Relaxed structures from a DFT study of F2 adsorbed on fluorinated bixbyite In2O3(111), with 3.4 bridging F per nm²

They can include metastable forms and reference structures, such as a clean host or a free molecule. Learned potentials proposed many of the starting structures, and made any amorphous part.

A slab (F14In48O66), relaxed in r2SCAN+rVV10 with the first 43 atoms held:
128
Lattice="14.3236 0 0 -7.1618 12.4046 0 0 0 26" pbc="T T F"
F 4.151 0.143 5.001
F 12.12 3.526 5
F 5.206 8.733 5
F -0.077 6.39 5.285
F 1.662 9.144 5.285
F -1.592 9.274 5.285
O 3.451 6.006 5.653
O -3.689 6.41 5.653
O 0.231 12.391 5.653
O 8.844 3.03 5.839
O 5.36 3.228 5.839
O 7.274 6.145 5.839
O 10.521 0.148 5.889
O 2.026 3.216 5.889
O 8.93 9.039 5.889
In -1.907 5.341 6.19
In 3.485 8.084 6.189
In -1.586 11.382 6.19
In 3.672 1.929 6.34
In 7.034 1.99 6.258
In 10.812 2.217 6.339
In 9.079 5.097 6.258
In 5.365 5.315 6.258
In 6.994 8.256 6.339
In -0.003 8.269 6.433
In 1.715 5.209 6.535
In -3.512 8.311 6.535
In 1.789 11.287 6.535
In 0.351 2.24 6.654
In -5.401 10.977 6.654
In 5.042 11.591 6.654
O 1.878 0.639 6.799
O 12.827 1.309 6.797
O 6.772 10.455 6.797
O -0.246 4.362 7.107
O 3.502 10.012 7.106
O -3.265 10.432 7.107
O 5.278 0.785 7.202
O 11.001 4.179 7.202
O 5.2 7.438 7.201
O -1.668 7.31 7.318
O 1.661 7.307 7.317
O -0.001 10.191 7.318
O 7.313 2.25 8.33
O 5.454 4.947 8.331
O 8.721 5.213 8.336
O 10.551 1.847 8.534
O 3.482 2.341 8.534
O 7.447 8.217 8.54
O 1.935 4.871 8.704
O -3.915 8.287 8.712
O 1.969 11.641 8.705
O 0.292 2.021 8.832
O -5.56 11.139 8.829
O 5.257 11.651 8.831
In 2.061 0.869 9.152
In 5.42 1.287 9.21
In 12.536 1.352 9.152
In 10.495 4.057 9.21
In 5.565 7.065 9.21
In 6.88 10.186 9.151
In 0 4.136 9.31
In -3.583 10.333 9.309
In 3.573 10.334 9.308
In 7.161 4.138 9.378
In 8.756 1.2 9.456
In 3.825 4.216 9.464
In 1.784 6.918 9.469
In 8.894 6.984 9.485
In -2.056 7.399 9.466
In 0.271 10.485 9.471
O -0.294 6.245 9.785
O 1.892 9.023 9.786
O -1.607 9.535 9.788
O -1.93 3.397 9.931
O 5.179 9.042 9.926
O -3.26 12.373 9.93
O 6.879 0.043 10.125
O 10.842 5.942 10.13
O 3.761 6.42 10.122
O 5.6 3.041 10.383
O 8.89 3.326 10.387
O 6.994 6.037 10.394
O 1.665 0.971 11.293
O 12.652 0.959 11.292
O 7.167 10.492 11.284
O 9.13 0.829 11.457
O 0.251 3.924 11.512
O 3.324 4.072 11.461
O 9.014 7.461 11.501
O -3.894 10.214 11.505
O 3.622 10.66 11.511
O 1.491 6.966 11.818
O -1.848 7.627 11.812
O 0.374 10.202 11.826
In -0.34 6.02 11.973
In 2.108 9.079 11.972
In -1.776 9.687 11.977
In -1.708 3.057 12.1
In 5.356 9.413 12.093
In -3.666 12.349 12.098
In 0 0.004 12.156
In 3.496 6.043 12.32
In -3.641 6.383 12.314
In 0.166 12.393 12.321
In 10.85 0.169 12.445
In 1.896 2.92 12.444
In 8.742 9.305 12.45
In 8.962 2.875 12.452
In 5.238 3.16 12.463
In 7.235 6.317 12.488
O -2.021 5.058 12.746
O 3.792 8.124 12.735
O -1.783 11.618 12.747
O 8.99 5.001 12.763
O 7.048 2.09 12.869
O 5.451 5.23 12.859
O 3.668 1.839 13.006
O 10.899 2.237 13.014
O 6.911 8.344 12.995
F 0.052 1.884 13.32
F -5.553 11.418 13.317
F 5.498 11.511 13.318
F 2.156 4.753 13.627
F -4.056 8.186 13.599
F 1.953 11.915 13.633
F 8.282 5.789 14.482
F 7.604 6.513 15.734

A slab (F14In48O66), relaxed in r2SCAN+rVV10 with the first 43 atoms held:
128
Lattice="14.3236 0 0 -7.1618 12.4046 0 0 0 26" pbc="T T F"
F 4.151 0.143 5.001
F 12.12 3.526 5
F 5.206 8.733 5
F -0.077 6.39 5.285
F 1.662 9.144 5.285
F -1.592 9.274 5.285
O 3.451 6.006 5.653
O -3.689 6.41 5.653
O 0.231 12.391 5.653
O 8.844 3.03 5.839
O 5.36 3.228 5.839
O 7.274 6.145 5.839
O 10.521 0.148 5.889
O 2.026 3.216 5.889
O 8.93 9.039 5.889
In -1.907 5.341 6.19
In 3.485 8.084 6.189
In -1.586 11.382 6.19
In 3.672 1.929 6.34
In 7.034 1.99 6.258
In 10.812 2.217 6.339
In 9.079 5.097 6.258
In 5.365 5.315 6.258
In 6.994 8.256 6.339
In -0.003 8.269 6.433
In 1.715 5.209 6.535
In -3.512 8.311 6.535
In 1.789 11.287 6.535
In 0.351 2.24 6.654
In -5.401 10.977 6.654
In 5.042 11.591 6.654
O 1.878 0.639 6.799
O 12.827 1.309 6.797
O 6.772 10.455 6.797
O -0.246 4.362 7.107
O 3.502 10.012 7.106
O -3.265 10.432 7.107
O 5.278 0.785 7.202
O 11.001 4.179 7.202
O 5.2 7.438 7.201
O -1.668 7.31 7.318
O 1.661 7.307 7.317
O -0.001 10.191 7.318
O 7.309 2.247 8.328
O 5.44 4.946 8.331
O 8.719 5.213 8.327
O 10.551 1.846 8.532
O 3.481 2.339 8.543
O 7.444 8.219 8.535
O 1.936 4.872 8.71
O -3.913 8.288 8.705
O 1.969 11.647 8.706
O 0.294 2.018 8.837
O -5.562 11.142 8.836
O 5.26 11.646 8.829
In 2.058 0.872 9.164
In 5.417 1.287 9.21
In 12.534 1.35 9.15
In 10.498 4.052 9.21
In 5.559 7.064 9.209
In 6.879 10.184 9.153
In -0.001 4.139 9.312
In -3.581 10.329 9.306
In 3.574 10.338 9.31
In 7.161 4.138 9.359
In 8.756 1.208 9.463
In 3.819 4.214 9.479
In 1.78 6.923 9.472
In 8.896 6.984 9.463
In -2.063 7.396 9.47
In 0.273 10.491 9.47
O -0.299 6.25 9.784
O 1.895 9.027 9.783
O -1.604 9.533 9.785
O -1.925 3.394 9.931
O 5.18 9.038 9.933
O -3.267 12.37 9.933
O 6.872 0.048 10.126
O 10.838 5.936 10.125
O 3.758 6.414 10.133
O 5.603 3.046 10.377
O 8.885 3.331 10.376
O 6.993 6.032 10.378
O 12.637 0.945 11.279
O 1.674 0.985 11.329
O 7.166 10.486 11.295
O 9.12 0.848 11.462
O 0.263 3.943 11.507
O 3.346 4.061 11.495
O 9.022 7.48 11.464
O -3.888 10.197 11.506
O 3.624 10.664 11.511
O 1.484 6.984 11.81
O -1.871 7.626 11.823
O 0.378 10.214 11.819
In -0.348 6.032 11.974
In 2.11 9.091 11.97
In -1.758 9.684 11.971
In -1.703 3.055 12.102
In 5.361 9.406 12.101
In -3.675 12.31 12.091
In 14.313 0.007 12.16
In 7.329 0.013 12.32
In 3.495 6.058 12.326
In 10.647 6.346 12.322
In 10.837 0.184 12.438
In 8.739 9.297 12.444
In 1.878 2.946 12.481
In 8.97 2.961 12.457
In 5.288 3.207 12.454
In 7.289 6.296 12.458
O -2.022 5.054 12.741
O 3.79 8.134 12.747
O -1.78 11.618 12.743
O 3.741 1.826 12.948
O 7.065 2.123 12.876
O 8.963 5.056 12.871
O 5.47 5.263 12.879
O 10.891 2.254 13.003
O 6.919 8.314 13.007
F -0.038 1.91 13.272
F -5.543 11.415 13.309
F 5.497 11.506 13.318
F 2.145 4.818 13.612
F -4.138 8.142 13.634
F 1.948 11.912 13.631
F 2.492 2.035 14.572
F 1.474 2.257 15.726

A slab (F14In48O66), relaxed in r2SCAN+rVV10 with the first 43 atoms held:
128
Lattice="14.3236 0 0 -7.1618 12.4046 0 0 0 26" pbc="T T F"
F 4.151 0.143 5.001
F 12.12 3.526 5
F 5.206 8.733 5
F -0.077 6.39 5.285
F 1.662 9.144 5.285
F -1.592 9.274 5.285
O 3.451 6.006 5.653
O -3.689 6.41 5.653
O 0.231 12.391 5.653
O 8.844 3.03 5.839
O 5.36 3.228 5.839
O 7.274 6.145 5.839
O 10.521 0.148 5.889
O 2.026 3.216 5.889
O 8.93 9.039 5.889
In -1.907 5.341 6.19
In 3.485 8.084 6.189
In -1.586 11.382 6.19
In 3.672 1.929 6.34
In 7.034 1.99 6.258
In 10.812 2.217 6.339
In 9.079 5.097 6.258
In 5.365 5.315 6.258
In 6.994 8.256 6.339
In -0.003 8.269 6.433
In 1.715 5.209 6.535
In -3.512 8.311 6.535
In 1.789 11.287 6.535
In 0.351 2.24 6.654
In -5.401 10.977 6.654
In 5.042 11.591 6.654
O 1.878 0.639 6.799
O 12.827 1.309 6.797
O 6.772 10.455 6.797
O -0.246 4.362 7.107
O 3.502 10.012 7.106
O -3.265 10.432 7.107
O 5.278 0.785 7.202
O 11.001 4.179 7.202
O 5.2 7.438 7.201
O -1.668 7.31 7.318
O 1.661 7.307 7.317
O -0.001 10.191 7.318
O 7.304 2.255 8.333
O 5.426 4.93 8.33
O 8.709 5.181 8.331
O 7.465 8.194 8.526
O 10.545 1.835 8.559
O 3.459 2.361 8.561
O 1.939 4.899 8.722
O -3.891 8.267 8.709
O 1.962 11.657 8.713
O 0.301 2.046 8.835
O -5.555 11.111 8.824
O 5.267 11.646 8.822
In 2.048 0.84 9.12
In 6.879 10.169 9.137
In 5.37 1.331 9.19
In 12.552 1.352 9.155
In 10.482 4.022 9.207
In 5.6 7.042 9.193
In -3.559 10.303 9.326
In 3.563 10.305 9.304
In 7.144 4.119 9.365
In -0.008 4.191 9.355
In 1.826 6.978 9.405
In 8.75 1.197 9.512
In 3.801 4.238 9.534
In 8.92 6.959 9.456
In -2.043 7.366 9.506
In 0.275 10.497 9.469
O -1.584 9.52 9.806
O -1.928 3.399 9.93
O -0.244 6.292 9.91
O 1.885 9.041 9.877
O 5.195 9.006 9.896
O -3.27 12.36 9.921
O 6.841 0.12 10.061
O 10.823 5.894 10.118
O 3.804 6.406 10.132
O 5.534 3.077 10.406
O 8.868 3.272 10.397
O 6.996 5.995 10.387
O 1.628 0.894 11.248
O 12.653 0.968 11.297
O 7.168 10.448 11.278
O 3.718 10.703 11.405
O 0.252 3.931 11.534
F 1.656 6.928 11.546
O 9.01 7.437 11.464
O -3.884 10.159 11.509
O 9.043 0.792 11.608
O 3.271 4.155 11.622
O 0.353 10.44 11.698
O -1.97 7.592 11.773
In -1.669 9.618 12.023
In -1.708 3.091 12.098
In 5.348 9.39 12.056
In -3.707 12.265 12.081
In 7.111 0.108 12.201
In -0.287 6.164 12.206
In 2.057 9.402 12.231
In 7.129 12.359 12.153
In 1.839 2.79 12.319
In 3.622 6.155 12.318
In 10.649 6.316 12.324
In 10.871 0.15 12.433
In 8.737 9.263 12.43
In 8.948 2.934 12.483
In 5.178 3.188 12.487
In 7.312 6.271 12.457
O 3.7 8.212 12.736
O -1.995 5.069 12.793
O -1.843 11.572 12.788
O 3.631 1.795 12.934
O 6.989 2.149 12.89
O 8.966 5.017 12.887
O 5.482 5.254 12.918
O 10.891 2.232 12.994
O 6.886 8.283 12.976
F 0.291 8.184 13.114
F 0.077 1.813 13.32
F -5.56 11.389 13.307
F 5.516 11.48 13.327
O 1.631 5.669 13.537
F 2.396 11.21 13.58
F -4.211 8.088 13.662
F 1.66 4.309 14.108

A slab (F12In48O66), relaxed in r2SCAN+rVV10 with the first 43 atoms held:
126
Lattice="14.3236 0 0 -7.1618 12.4046 0 0 0 26" pbc="T T F"
F 4.151 0.143 5.001
F 12.12 3.526 5
F 5.206 8.733 5
F -0.077 6.39 5.285
F 1.662 9.144 5.285
F -1.592 9.274 5.285
O 3.451 6.006 5.653
O -3.689 6.41 5.653
O 0.231 12.391 5.653
O 8.844 3.03 5.839
O 5.36 3.228 5.839
O 7.274 6.145 5.839
O 10.521 0.148 5.889
O 2.026 3.216 5.889
O 8.93 9.039 5.889
In -1.907 5.341 6.19
In 3.485 8.084 6.189
In -1.586 11.382 6.19
In 3.672 1.929 6.34
In 7.034 1.99 6.258
In 10.812 2.217 6.339
In 9.079 5.097 6.258
In 5.365 5.315 6.258
In 6.994 8.256 6.339
In -0.003 8.269 6.433
In 1.715 5.209 6.535
In -3.512 8.311 6.535
In 1.789 11.287 6.535
In 0.351 2.24 6.654
In -5.401 10.977 6.654
In 5.042 11.591 6.654
O 1.878 0.639 6.799
O 12.827 1.309 6.797
O 6.772 10.455 6.797
O -0.246 4.362 7.107
O 3.502 10.012 7.106
O -3.265 10.432 7.107
O 5.278 0.785 7.202
O 11.001 4.179 7.202
O 5.2 7.438 7.201
O -1.668 7.31 7.318
O 1.661 7.307 7.317
O -0.001 10.191 7.318
O 7.312 2.276 8.357
O 5.468 4.959 8.357
O 8.728 5.194 8.37
O 10.53 1.881 8.566
O 3.493 2.337 8.554
O 7.452 8.204 8.569
O 1.946 4.872 8.706
O -3.911 8.269 8.743
O 1.965 11.63 8.699
O 0.284 2.017 8.841
O -5.556 11.134 8.836
O 5.253 11.655 8.843
In 2.056 0.865 9.143
In 12.529 1.357 9.144
In 6.884 10.195 9.143
In 5.41 1.288 9.212
In 10.504 4.073 9.231
In 5.545 7.081 9.202
In 0.003 4.133 9.291
In -3.577 10.334 9.301
In 3.573 10.33 9.293
In 8.741 1.168 9.412
In 7.149 4.152 9.42
In 1.797 6.926 9.448
In -2.006 7.395 9.447
In 3.82 4.214 9.477
In 8.903 6.965 9.465
In 0.266 10.47 9.461
O -0.267 6.23 9.82
O 1.897 9.026 9.8
O -1.613 9.521 9.815
O 5.188 9.055 9.943
O -1.938 3.408 9.951
O -3.262 12.369 9.95
O 6.868 0.034 10.126
O 10.867 5.983 10.22
O 3.767 6.404 10.15
O 5.603 3.044 10.424
O 8.887 3.455 10.505
O 6.967 6.096 10.463
O 1.657 0.957 11.3
O 12.625 0.958 11.31
O 7.187 10.491 11.307
O 9.131 0.783 11.412
O 0.257 3.879 11.486
O 3.312 4.05 11.494
O -3.919 10.182 11.505
O 3.61 10.671 11.52
O 9.068 7.478 11.554
O 1.533 7 11.831
O -1.643 7.643 11.88
O 0.385 10.212 11.854
In -0.206 5.945 12.018
In 2.131 9.088 11.98
In -1.767 9.7 12
In -1.704 3.045 12.098
In 5.347 9.488 12.092
In -3.681 12.344 12.1
In -0.01 0.016 12.156
In 3.404 6.03 12.332
In 0.143 12.346 12.316
In 8.931 2.671 12.41
In -3.314 6.492 12.368
In 10.861 0.162 12.455
In 1.868 2.884 12.452
In 5.179 3.098 12.485
O 8.895 6.298 12.495
In 6.759 6.457 12.517
In 8.74 9.392 12.541
O 3.854 8.111 12.728
O -1.812 11.62 12.772
O 7.014 2.051 12.915
O -1.913 5.031 12.851
O 10.872 2.259 13.033
O 3.618 1.814 13.068
O 5.291 5.165 13.058
O 6.912 8.434 13.081
F 0.016 1.878 13.345
F 5.501 11.502 13.346
F -5.56 11.438 13.383
F 1.947 4.793 13.583
F -3.898 8.305 13.561
F 1.957 12.001 13.66
